B3LYP-D4/C-PCM with no outer waters gives [Co(CN)(H2O)5]+ in aqueous media (octahedral, quartet, ligand bound by 1 C; ligand, in any protonation state: cyanide) a highest harmonic wavenumber of 3830 cm-1.